Within DFT-HSE06, RaCu$_2$O$_4$ (#65) is found to have a calculated minimum direct band gap of 3.11 eV, a density ρ of 5.94 g/cm3 and a decomposition energy ΔE$_d$ (compound minus competing phases) of -26 meV/atom.
Within r2SCAN+U, the (001) face of MnRh$_2$O$_4$ (#62) is found to have a surface energy γ of 1.36 J/m².
SrSn$_3$ (#166) was studied in DFT-r2SCAN, where its volume per atom equals 33.9 A^3/atom.
The (01$\bar{1}$1) face of Sc$_2$Cd$_2$O (#164) was studied in r2SCAN+rVV10, where its electron work function equals 3.50 eV.